* CuAlSeTe(010) slab (space group Cc), slab thickness = 8.2 Å: HISS computed VBM–CBM gap 2.56 eV
* SnV2S6 (space group C2/m): PBEsol+DMFT computed VBM–CBM gap 0.00 eV
* KNi2Sb2P2 (space group Immm): DFT-LDA computed VBM–CBM gap 0.00 eV
* SrNiCu2Ga4 (space group R-3m), (10-10) surface, 5.9 Å film: r2SCAN meta-GGA computed VBM–CBM gap 0.00 eV
* InCrS3 (space group Cmc21): HSE06 hybrid DFT computed VBM–CBM gap 1.67 eV
* Zr4NbN4(100) slab (space group I4/m), slab thickness = 10.6 Å: HSEsol computed VBM–CBM gap 0.00 eV
* La4YGa5 (space group P4/mmm): AM05 computed VBM–CBM gap 0.00 eV
* Na5AuBr3Cl (space group Cm): HSE06 hybrid DFT computed VBM–CBM gap 3.35 eV
* NiSnBi(11-20) slab (space group R-3m), slab thickness = 6.4 Å: HSE06 hybrid DFT computed VBM–CBM gap 0.00 eV
* TlNiGaF6 (space group P312): HSE06 hybrid DFT computed VBM–CBM gap 5.96 eV
* SrInAlTe4, film, in (100) orientation,, thickness ≈ 12 Å, indices referred to the ordered cell, Se substituted for the outermost Te: HISS computed VBM–CBM gap 2.18 eV
* TaIr2Ga(100) slab (space group I4/mmm), slab thickness = 6.0 Å: HSE06 hybrid DFT computed VBM–CBM gap 0.00 eV
* Ba3Pd4Zn4(100) slab (space group I-43m), slab thickness = 7.9 Å: r2SCAN+SOC computed VBM–CBM gap 0.00 eV
* Co4Ni(100) slab (space group C2/m), slab thickness = 10.6 Å: DFT (PBEsol) computed VBM–CBM gap 0.00 eV
* imiterite Ag2HgS2(010) slab, slab thickness = 11.8 Å: HSEsol computed VBM–CBM gap 1.61 eV
* Co10InRh3Ni2 (space group Pm): HSE06 hybrid DFT computed VBM–CBM gap 0.00 eV
* NbMo2Ir (space group Ama2): BLYP computed VBM–CBM gap 0.00 eV
* ordered Rb0.5K1.5NaAs (space group P3m1): HSE06 hybrid DFT computed VBM–CBM gap 0.68 eV
* Sc3Mn2PdGe3(010) slab (space group Amm2), slab thickness = 22.5 Å: HSE03 (remark: not the ground state) computed VBM–CBM gap 0.00 eV
* Ba2SnGeO6 (space group P21): MS2 computed VBM–CBM gap 3.06 eV
* Ba2VO4(001) slab (space group I4/mmm), slab thickness = 6.6 Å: MS0 computed VBM–CBM gap 0.72 eV
* SrMg5In2 (space group Immm), (010) surface, 4.3 Å film: HSEsol computed VBM–CBM gap 0.00 eV
* La3Ag2Ga4(010) slab (space group C2/m), slab thickness = 9.2 Å: DFT (PBEsol) computed VBM–CBM gap 0.00 eV
* CsBaIrH6(110) slab (space group F-43m), slab thickness = 5.8 Å: vdW-DF computed VBM–CBM gap 2.97 eV
* IrPt, film, in (001) orientation,, approximately 8 Å thick, with Ni on the outermost Ir sites: r2SCAN meta-GGA computed VBM–CBM gap 0.00 eV
* V2Fe3Al(101) slab (space group P4/mmm), slab thickness = 10.8 Å: DFT (PBEsol) computed VBM–CBM gap 0.00 eV
* BaCdOPo (space group P63mc): HSE06 hybrid DFT computed VBM–CBM gap 1.46 eV
* Pd4Ni, film, in (001) orientation,, approximately 9 Å thick, {100} in cubic notation, with platinum replacing the outermost palladium: DFT (PBEsol) computed VBM–CBM gap 0.00 eV
* Co3Pt4Cu(110) slab (space group P4/mmm), slab thickness = 3.8 Å: HISS computed VBM–CBM gap 0.00 eV
* Ga3NP2(100) slab (space group I-4m2), slab thickness = 7.3 Å: r2SCAN meta-GGA computed VBM–CBM gap 0.78 eV
* B2NP(110) slab (space group Pmc21), slab thickness = 7.5 Å: DFT (PBEsol) computed VBM–CBM gap 0.99 eV
* TiNbMnRu, film, in (110) orientation,, approximately 9 Å thick, with Ni on the outermost Mn sites: HSE06 hybrid DFT computed VBM–CBM gap 0.00 eV